DFT results

BaFPRu [P4/nmm], +2% [100] uniaxial strain by GGA-PBEsol -> N(E) within ~0.2 eV of E$_F$ 0.310 states/eV per atom, energy relative to the unstrained structure 2.817 meV per atom, uniaxial normal stress (compression negative) 2.334 GPa
CoFe$_2$Ni$_2$Pt$_2$ [C2/m], same cell size and shape as Fe$_2$Pt$_2$PdNi$_2$ by GGA-PBEsol -> N(E) within ~0.2 eV of E$_F$ 0.966 states/eV per atom, degree of spin polarisation around E$_F$ -66.57 %, largest on-site spin moment 2.839 μ_B
Hf$_2$InMn [P4/mmm] by SCAN -> N(E) within ~0.2 eV of E$_F$ 0.318 states/eV per atom, ⟨v$_F$⟩ 3.585 10⁵ m/s
Ge$_4$NbTi$_2$Zr$_3$ [Amm2], (100)-plane biaxial strain: -1.6% by WC -> N(E) within ~0.2 eV of E$_F$ 0.875 states/eV per atom
Hf$_2$Si (dihafnium silicide) [I4/mcm], +3% [100] uniaxial strain by OFR2 -> N(E) within ~0.2 eV of E$_F$ 0.394 states/eV per atom, energy relative to the unstrained structure 11.02 meV per atom, uniaxial normal stress (compression negative) 6.495 GPa
Cu$_3$Se$_2$ [R32], (0001)-plane biaxial strain: +1.2% by LDA -> N(E) within ~0.2 eV of E$_F$ 0.801 states/eV per atom
CdSc2Ni [P4/mmm] by BEEF-vdW -> N(E) within ~0.2 eV of E$_F$ 0.769 states/eV per atom, ⟨v$_F$⟩ 4.051 10⁵ m/s
MoMn2Al5 [I4/mmm], -4.5% uniaxial strain along [100], other dimensions held by GGA-PBEsol -> N(E) within ~0.2 eV of E$_F$ 0.544 states/eV per atom, degree of spin polarisation around E$_F$ -5.28 %, largest on-site spin moment 1.996 μ_B, energy relative to the unstrained structure 19.57 meV per atom, uniaxial normal stress (compression negative) -10.64 GPa
ordered Ta$_{0.5}$Nb$_{0.5}$S$_2$ [R3m] by r²SCAN -> N(E) within ~0.2 eV of E$_F$ 0.607 states/eV per atom
Hf$_2$OZr [Cc] by optB86b-vdW -> N(E) within ~0.2 eV of E$_F$ 0.358 states/eV per atom
Cs$_2$I$_6$LiV [P$\bar{3}$m1], +3% [0001] uniaxial strain, lateral dimensions fixed by vdW-DF2 -> N(E) within ~0.2 eV of E$_F$ 0.730 states/eV per atom, degree of spin polarisation around E$_F$ 99.28 %, largest on-site spin moment 2.192 μ_B, energy relative to the unstrained structure 3.027 meV per atom, uniaxial normal stress (compression negative) 0.719 GPa
CoSe2 [C2/m] by HSE -> N(E) within ~0.2 eV of E$_F$ 0.157 states/eV per atom
CuGa$_2$Hf$_6$ [P$\bar{6}$2m], external pressure of 8 GPa by GGA-PBEsol -> N(E) within ~0.2 eV of E$_F$ 0.909 states/eV per atom
Au$_3$Cu$_2$ [P$\bar{3}$m1], +3.6% [11$\bar{2}$0] uniaxial strain by PBEsol+D3(BJ) -> N(E) within ~0.2 eV of E$_F$ 0.300 states/eV per atom, uniaxial normal stress (compression negative) 0.750 GPa
CdCu$_2$Sc$_4$Zn [R$\bar{3}$m], (0001)-plane biaxial strain: +1.5%, cell clamped out of plane by LDA -> N(E) within ~0.2 eV of E$_F$ 0.965 states/eV per atom
IrNV$_3$ [Pm$\bar{3}$m] by HSE -> N(E) within ~0.2 eV of E$_F$ 0.474 states/eV per atom